Calculated properties

formula	space group	method	mean interband ε2 from 800 to 2500 nm
tetragonal BaCuGaGe2	No. 119	DFT (r2SCAN)	31
tetragonal CuAg2Au	No. 99	DFT (r2SCAN)	12
tetragonal ScZr2ZnO	No. 123	DFT (r2SCAN)	25
tetragonal TiMo2B2	No. 127	DFT (r2SCAN)	44
tetragonal YCo4Sn2Ge4	No. 121	DFT (r2SCAN)	15
tetragonal Ir2HfGa	No. 123	DFT (r2SCAN)	13
hexagonal Zr3CoAl3Ge2	No. 189	DFT (r2SCAN)	25
orthorhombic K3Au5In	No. 74	DFT (r2SCAN)	22
tetragonal Y5Ge2B8	No. 127	DFT (r2SCAN)	23
Ba2PtCu3Sb4	P-4m2	DFT (r2SCAN)	27
hexagonal Y2NiSb2	No. 194	DFT (r2SCAN)	18
orthorhombic Zr6AlC4	No. 63	DFT (r2SCAN)	24
Ti4RuAg	P4/mmm	DFT (r2SCAN)	38
hexagonal Ba2Ca3Al5Si5	No. 187	DFT (r2SCAN)	13
ZrSi2-type hafnium disilicide	-	DFT (r2SCAN)	27
tetragonal CaRhIrGe2	No. 119	DFT (r2SCAN)	19